Nb2WCN2 (Amm2, no. 38)
functional: DFT (r2SCAN)
electronic density of states near the Fermi level (within about 0.4 eV): 0.106 states/eV per atom

Rb3VF7 (P4/mbm, no. 127)
functional: PBE+U
total magnetic moment per atom: 0.09 Bohr magnetons per atom

HfZrTi2O8 (Cm, no. 8)
functional: DFT (r2SCAN)
a: 12.68 Å
b-axis lattice constant: 3.862 Å
unit-cell parameter c: 6.795 Å
mass per unit volume: 5.143 g/cm³
average nearest-neighbor distance: 1.913 Å
conventional unit-cell parameter β: 106.7 °

MoO3, sheet, -0.8% biaxial strain in its plane
functional: hybrid DFT (HSE06)
calculated band gap Eg: 2.98 eV